{"compound": "Mo₂NbC₃", "space_group": "P6̄2c", "method": "DFT (LDA)", "N(E) within ~0.4 eV of E_F [states/eV per atom]": 0.464}
{"compound": "FeCuSe₂", "space_group": "P4̄2m", "method": "DFT (r2SCAN)", "N(E) within ~0.4 eV of E_F [states/eV per atom]": 0.180, "maximum site-projected spin moment [Bohr magnetons]": 3.439}
{"compound": "SrNi2Si2N", "space_group": "I4/mmm", "system": "Ca substituting for Sr, 1 in 5", "method": "hybrid DFT (HSE06)", "N(E) within ~0.4 eV of E_F [states/eV per atom]": 0.252}
{"compound": "Al₇Ag₃Y₃Ge", "space_group": "P1", "system": "widely separated impurity pair", "method": "N12", "N(E) within ~0.4 eV of E_F [states/eV per atom]": 0.395}
{"compound": "SnTiScN", "space_group": "P3̄m1", "system": "neutral Sn-on-Ti antisite defect (SnTi), 32 atoms/cell", "method": "DFT (PBEsol)", "N(E) within ~0.4 eV of E_F [states/eV per atom]": 0.463}
{"compound": "CsCl-type PbLi", "method": "BLYP", "N(E) within ~0.4 eV of E_F [states/eV per atom]": 0.349}
{"compound": "Co₄Rh₂Ir", "space_group": "C2/m", "system": "Pd substituting for Rh (PdRh), 1 in every 10 substituted", "method": "hybrid DFT (HSE06)", "N(E) within ~0.4 eV of E_F [states/eV per atom]": 0.395, "electron spin polarization in an energy window around E_F [%]": -38.48, "net spin magnetisation per cell [Bohr magnetons]": 52.83, "maximum site-projected spin moment [Bohr magnetons]": 2.355}
{"compound": "RuBiO4", "space_group": "Cmcm", "method": "MGGAC", "N(E) within ~0.4 eV of E_F [states/eV per atom]": 0.365, "electron spin polarization in an energy window around E_F [%]": 46.16, "maximum site-projected spin moment [Bohr magnetons]": 0.850}
{"compound": "Ga₂S₂Te", "system": "Bi substituting for Te (BiTe) in a sheet, 1 in every 12 substituted", "method": "rev-vdW-DF2", "N(E) within ~0.4 eV of E_F [states/eV per atom]": 0.236}
{"compound": "InIrO₄", "space_group": "I4₁md", "method": "vdW-DF-cx", "N(E) within ~0.4 eV of E_F [states/eV per atom]": 0.546}
{"compound": "Au5AgSb", "space_group": "P4/mmm", "system": "Cd substituting for Sb, 1 in 4", "method": "vdW-DF2", "N(E) within ~0.4 eV of E_F [states/eV per atom]": 0.338}
{"compound": "L12 Co₃V", "system": "Ge substituting for vanadium (Ge(V)), 1 in every 8 substituted", "method": "DFT (r2SCAN)", "N(E) within ~0.4 eV of E_F [states/eV per atom]": 0.828}
{"compound": "HfTiCN", "space_group": "Pmm2", "system": "Sn substituting for Ti (SnTi) (next to 2 C and 4 N), 1 in every 8 substituted", "method": "DFT (r2SCAN)", "N(E) within ~0.4 eV of E_F [states/eV per atom]": 0.275}
{"compound": "URu2Si2", "space_group": "C2/m", "system": "Zr substituting for U, 1 in 6", "method": "DFT (PBEsol)", "N(E) within ~0.4 eV of E_F [states/eV per atom]": 1.085, "electron spin polarization in an energy window around E_F [%]": 9.96, "net spin magnetisation per cell [Bohr magnetons]": 1.397, "maximum site-projected spin moment [Bohr magnetons]": 1.576}
{"compound": "WSiC₂", "space_group": "R3m", "system": "neutral W vacancy (VW), 28 atoms/cell", "method": "rev-vdW-DF2", "N(E) within ~0.4 eV of E_F [states/eV per atom]": 0.369}
{"compound": "Pd₂YbSi", "space_group": "Pnma", "method": "HISS", "N(E) within ~0.4 eV of E_F [states/eV per atom]": 0.314}
{"compound": "Pd₂Ca₄N", "space_group": "I4/mmm", "system": "neutral N interstitial (Nᵢ), 35 atoms/cell", "method": "EV93", "N(E) within ~0.4 eV of E_F [states/eV per atom]": 0.360}
{"compound": "Ir₃Zr₂Mg", "space_group": "P4/mmm", "system": "Ru substituting for Ir (RuIr) (next to 6 Ir, 4 Mg and 4 Zr), 1 in every 12 substituted", "method": "TM", "N(E) within ~0.4 eV of E_F [states/eV per atom]": 0.492}
{"compound": "Sn₂In₃PtSr₃", "space_group": "P31m", "system": "neutral Sn vacancy (VSn), 27 atoms/cell", "method": "r2SCAN-L", "N(E) within ~0.4 eV of E_F [states/eV per atom]": 0.434}
{"compound": "Mg9La17Y", "space_group": "I4mm", "method": "DFT (r2SCAN)", "N(E) within ~0.4 eV of E_F [states/eV per atom]": 1.159}
{"compound": "Ga₄AuPt₃Ba₂", "space_group": "P4̄m2", "system": "Ir substituting for Pt (IrPt) (4-fold site), 1 in every 12 substituted", "method": "DFT (PBEsol)", "N(E) within ~0.4 eV of E_F [states/eV per atom]": 0.552}
{"compound": "Ti4RuNi3", "space_group": "P4/mmm", "system": "Pt substituting for Ni (site 2 of 3), 1 in 12", "method": "AM05", "N(E) within ~0.4 eV of E_F [states/eV per atom]": 1.213}
{"compound": "Ir₄SeO₇", "space_group": "P1", "system": "dopant pair: middle", "method": "r2SCAN+D3(BJ)", "N(E) within ~0.4 eV of E_F [states/eV per atom]": 0.502}
{"compound": "CaAu2Al", "space_group": "P63/mmc", "method": "hybrid DFT (HSE06)", "N(E) within ~0.4 eV of E_F [states/eV per atom]": 0.291}
{"compound": "Bi₂Ba₅P", "space_group": "P1̄", "system": "neutral Bi vacancy (VBi), 32 atoms/cell", "method": "r2SCAN+SOC", "N(E) within ~0.4 eV of E_F [states/eV per atom]": 0.635}
{"compound": "Ca2Pd4Ge3Si", "space_group": "C222", "system": "La substituting for Ca, 1 in 6", "method": "r2SCAN+SOC", "N(E) within ~0.4 eV of E_F [states/eV per atom]": 0.432}
{"compound": "Sr2Pd3AuGa4", "space_group": "P-4m2", "system": "Cd substituting for Ga (site 1 of 3), 1 in 16", "method": "DFT (PBEsol)", "N(E) within ~0.4 eV of E_F [states/eV per atom]": 0.497}
{"compound": "ScRu2RhGa4", "space_group": "R-3m", "system": "Sn substituting for Ga (next to 6 Ga, 1 Rh, 4 Ru and 3 Sc), 1 in 16", "method": "DFT (PBEsol)", "N(E) within ~0.4 eV of E_F [states/eV per atom]": 0.362}
{"compound": "CoMn₃V₂Si₂", "space_group": "R3m", "method": "optB88-vdW", "N(E) within ~0.4 eV of E_F [states/eV per atom]": 0.509}
{"compound": "Ba2Sr8Mg", "space_group": "C2/m", "method": "DFT (r2SCAN)", "N(E) within ~0.4 eV of E_F [states/eV per atom]": 1.354}
{"compound": "Au₆BaSi₈", "space_group": "R3̄", "system": "Ga substituting for Si (GaSi) (6-fold site), 1 in every 16 substituted", "method": "hybrid DFT (HSE06)", "N(E) within ~0.4 eV of E_F [states/eV per atom]": 0.303}
{"compound": "Al₂Pt₃Sr", "space_group": "P6/mmm", "system": "Si substituting for Al (SiAl), x_Si = 16.7%", "method": "MS-PBEl", "N(E) within ~0.4 eV of E_F [states/eV per atom]": 0.293}